First-principles data

MS0 gives tetragonal Hf1 Ir3 Y2 [P4/mmm] a formation energy per atom of -0.81 eV per atom. SG4 gives hexagonal N1 Sc2 Sn1 [P6_3/mmc] a formation energy per atom of -1.40 eV per atom. GGA-PBEsol gives orthorhombic Al1 Au3 [Immm] a formation energy per atom of -0.27 eV per atom. r²SCAN predicts that tetragonal Nb1 Pd8 W1 [P4/m] has a formation energy per atom of -0.23 eV per atom. GGA-PBEsol predicts that orthorhombic Ag1 Au1 In4 Zr2 [Amm2] has a formation energy per atom of -0.28 eV per atom. GGA-PBEsol predicts that AgCu5 [P-3m1] has a formation energy per atom of 0.08 eV per atom. DFT-LDA predicts that L21-TiNi2Al (remark: doubtful: it includes the strain energy of another functional's geometry) has a formation energy per atom of -0.65 eV per atom. PET-MAD-S 1.6+D3(BJ) (machine-learned potential) gives cubic Cu1 F6 Rb2 Rh1 [Fm-3m] a formation energy per atom of -2.29 eV per atom. PET-OMat-S (machine-learned potential) predicts that orthorhombic Al2 As3 In2 N1 [Pmm2] has a formation energy per atom of -0.32 eV per atom. r2SCAN+SOC predicts that monoclinic Hf2 Si4 Ta3 [P2_1/c] has a formation energy per atom of -0.81 eV per atom. GGA-PBEsol gives cubic Co1 Ga4 Ir3 [Im-3m] a formation energy per atom of -0.37 eV per atom. HSE gives triclinic Mg2 O7 Sr1 Ti2 [P1] a formation energy per atom of -3.10 eV per atom.